{"compound": "BaRhPdSb2", "space_group": "P4/nmm", "system": "(100) surface, 9.4 Å film", "method": "HISS", "remark": "doubtful: it includes the strain energy of another functional's geometry", "surface formation energy [J m⁻²]": 0.8}
{"compound": "CaZnIn", "space_group": "P-62m", "system": "(10-10) surface, 18.8 Å film", "method": "r²SCAN+rVV10", "surface formation energy [J m⁻²]": 0.9}
{"compound": "rhombohedral Ni3S2(0001)", "system": "film thickness 9.3 Å", "method": "DFT-PBEsol", "surface formation energy [J m⁻²]": 1.5}
{"compound": "Ga5PAs3Sb(11-20)", "space_group": "R3m", "system": "film thickness 8.1 Å", "method": "PET-OMat-S (machine-learned potential)", "surface formation energy [J m⁻²]": 0.5}
{"compound": "WMo2Cr(110)", "space_group": "P4mm", "system": "film thickness 8.7 Å", "method": "DFT-PBEsol", "surface formation energy [J m⁻²]": 3.2}
{"compound": "Ag2Zn2TeO6(010)", "space_group": "C2/m", "system": "film thickness 4.6 Å", "method": "DFT (LDA)", "remark": "doubtful: it includes the strain energy of another functional's geometry", "surface formation energy [J m⁻²]": 0.8}
{"compound": "K2CuIrH6(11-20)", "space_group": "P-3m1", "system": "film thickness 11.3 Å", "method": "DFT-HSE06", "surface formation energy [J m⁻²]": 0.3}
{"compound": "AuInSb(11-20)", "space_group": "P3m1", "system": "film thickness 10.1 Å", "method": "r²SCAN+SOC", "remark": "doubtful: it includes the strain energy of another functional's geometry", "surface formation energy [J m⁻²]": 0.6}
{"compound": "Sc4Te4Se(110)", "space_group": "C2/m", "system": "film thickness 3.8 Å", "method": "SG4", "remark": "doubtful: it includes the strain energy of another functional's geometry", "surface formation energy [J m⁻²]": 0.7}
{"compound": "HfN(10-10)", "space_group": "P6_3/mmc", "system": "film thickness 13.5 Å", "method": "SevenNet-0 (machine-learned potential)", "surface formation energy [J m⁻²]": 2.0}
{"compound": "Pd4Au3(010)", "space_group": "Immm", "system": "film thickness 7.9 Å", "method": "DFT-HSE06", "remark": "doubtful: it includes the strain energy of another functional's geometry", "surface formation energy [J m⁻²]": 1.3}
{"compound": "InGa4PAs4(11-20)", "space_group": "R3m", "system": "film thickness 8.1 Å", "method": "PET-OMat-S+D3(BJ) (machine-learned potential)", "surface formation energy [J m⁻²]": 0.7}
{"compound": "ScNbB3(001)", "space_group": "Cmcm", "system": "film thickness 6.2 Å", "method": "PET-MAD-S 1.6 (machine-learned potential)", "surface formation energy [J m⁻²]": 3.4}
{"compound": "Li3Ba2NbN4", "space_group": "C2/c", "system": "(001) surface, 19.1 Å film", "method": "DFT-r2SCAN", "surface formation energy [J m⁻²]": 0.9}
{"compound": "Cd2ZnSeTe2(100)", "space_group": "Cmc2_1", "system": "film thickness 6.6 Å", "method": "sX-LDA", "remark": "doubtful: it includes the strain energy of another functional's geometry", "surface formation energy [J m⁻²]": 0.4}
{"compound": "AgSn2Sb(11-20)", "space_group": "R-3m", "system": "film thickness 8.4 Å", "method": "DFT-r2SCAN", "surface formation energy [J m⁻²]": 0.4}
{"compound": "ZrTiSn(001)", "space_group": "I4/mmm", "system": "film thickness 7.8 Å", "method": "PET-OMat-S (machine-learned potential)", "surface formation energy [J m⁻²]": 1.1}
{"compound": "HfZn2Ga2(110)", "space_group": "Cmcm", "system": "film thickness 7.6 Å", "method": "r²SCAN+rVV10+SOC", "remark": "doubtful: it includes the strain energy of another functional's geometry", "surface formation energy [J m⁻²]": 1.8}
{"compound": "Ga(010)", "space_group": "Cmcm", "system": "film thickness 12.0 Å", "method": "DFT-PBEsol", "surface formation energy [J m⁻²]": 0.7, "experiment": "Ga (Cmce): mean surface energy = 0.77 J/m² (293 K)"}
{"compound": "V4InC2As(11-20)", "space_group": "P-6m2", "system": "film thickness 4.5 Å", "method": "HISS", "remark": "doubtful: it includes the strain energy of another functional's geometry", "surface formation energy [J m⁻²]": 2.2}
{"compound": "Zr4N3", "space_group": "I4/mmm", "system": "(100) surface, 9.1 Å film", "method": "DFT-PBEsol", "surface formation energy [J m⁻²]": 1.7}
{"compound": "Mo2RuNi(100)", "space_group": "I4/mmm", "system": "film thickness 5.7 Å", "method": "DFT-HSE06", "remark": "doubtful: it includes the strain energy of another functional's geometry", "surface formation energy [J m⁻²]": 3.2}
{"compound": "cubic CaAuBi(110)", "system": "film thickness 14.5 Å", "method": "DFT-HSE06", "remark": "doubtful: it includes the strain energy of another functional's geometry", "surface formation energy [J m⁻²]": 0.7}
{"compound": "LiCdInSe3(010)", "space_group": "Cm", "system": "film thickness 4.2 Å", "method": "DFT-r2SCAN", "surface formation energy [J m⁻²]": 0.3}
{"compound": "CaIn2Bi2(10-10)", "space_group": "P6_3/mmc", "system": "film thickness 8.0 Å", "method": "HISS", "remark": "doubtful: it includes the strain energy of another functional's geometry", "surface formation energy [J m⁻²]": 0.7}
{"compound": "TiAgIn(001)", "space_group": "C2/m", "system": "film thickness 9.6 Å", "method": "DFT-HSE06", "remark": "doubtful: it includes the strain energy of another functional's geometry", "surface formation energy [J m⁻²]": 1.1}
{"compound": "AuBi", "space_group": "Fddd", "system": "(001) surface, 11.6 Å film", "method": "DFT-r2SCAN", "surface formation energy [J m⁻²]": 0.4}
{"compound": "Mg4Rh2Ag3", "space_group": "P-3m1", "system": "(10-10) surface, 15.4 Å film", "method": "PET-MAD-S 1.6 (machine-learned potential)", "surface formation energy [J m⁻²]": 1.5}
{"compound": "TiNb2Ru6Al3(001)", "space_group": "Immm", "system": "film thickness 12.9 Å", "method": "DFT-r2SCAN", "surface formation energy [J m⁻²]": 2.7}
{"compound": "Sc3Te4(110)", "space_group": "C2/m", "system": "film thickness 11.6 Å", "method": "DFT-r2SCAN", "surface formation energy [J m⁻²]": 0.6}
{"compound": "Mg4Bi2N(100)", "space_group": "I4/mmm", "system": "film thickness 6.5 Å", "method": "PET-OMat-S (machine-learned potential)", "surface formation energy [J m⁻²]": 0.6}
{"compound": "W2Si3Ge(010)", "space_group": "Amm2", "system": "film thickness 4.6 Å", "method": "optB88-vdW", "remark": "doubtful: it includes the strain energy of another functional's geometry", "surface formation energy [J m⁻²]": 2.0}